Computed values

CH3CH(CH3)OH adsorbed on Mo(110) precovered with 10.7 O per nm², 1.12 nm² cell
functional: rev-vdW-DF2
remark: the layer has a lower arrangement that the search missed
Bader charge on the adsorbate (net): 0.12 e
work-function difference between the surface with and without the adsorbate: -1.12 eV
harmonic ν_max of the adsorbate: 3443 1/cm

CoCp(CO)2 adsorbed on Co/Si-terminated CoSi(100) precovered with 5.1 CH3 per nm², 1.56 nm² cell
functional: rev-vdW-DF2
Bader charge on the adsorbate (net): -0.28 e
work-function difference between the surface with and without the adsorbate: 0.03 eV
harmonic ν_max of the adsorbate: 3158 1/cm

Rh(hfac)(CO)2 adsorbed on Rh(111) precovered with 5.7 CO per nm², 1.57 nm² cell, hfac: hexafluoroacetylacetonate
functional: rev-vdW-DF2
Bader charge on the adsorbate (net): -0.67 e
work-function difference between the surface with and without the adsorbate: -0.25 eV
harmonic ν_max of the adsorbate: 3068 1/cm

COH adsorbed on the Al-terminated NiAl(100) surface
functional: rev-vdW-DF2
remark: some starts fell apart, so it may be short-lived
Bader charge on the adsorbate (net): -2.02 e
work function shift on adsorption at 1 adsorbate per 1.0 nm²: -0.01 eV
harmonic ν_max of the adsorbate: 3612 1/cm

CH on O/Ir(211) at an O precoverage of 3.7 atoms/nm², 1.09 nm² cell
functional: rev-vdW-DF2
Bader charge on the adsorbate (net): -0.27 e
work-function difference between the surface with and without the adsorbate: -0.14 eV
harmonic ν_max of the adsorbate: 3015 1/cm

EtOH adsorbed on bare zinc-blende ZnS(110), coverage 0.82 per nm², intact
functional: r2SCAN+rVV10
Bader charge on the adsorbate (net, positive for electron loss): 0.03 e
VL shift upon adsorption: -0.60 eV

atomic Cl adsorbed on Si-terminated PtSi(011) (axes b < a < c) precovered with 3.8 CH3 per nm², 1.58 nm² cell
functional: rev-vdW-DF2
Bader charge on the adsorbate (net): -0.74 e
work-function difference between the surface with and without the adsorbate: 0.12 eV
harmonic ν_max of the adsorbate: 309 1/cm

SiH2Cl on Si-terminated NiSi2(111) with a preadsorbed PF3 density of 1.7 × 10¹⁴ cm⁻², 1.15 nm² cell
functional: rev-vdW-DF2
remark: an adsorbed state may be short-lived
Bader charge on the adsorbate (net): -0.07 e
work-function difference between the surface with and without the adsorbate: 0.21 eV
harmonic ν_max of the adsorbate: 2137 1/cm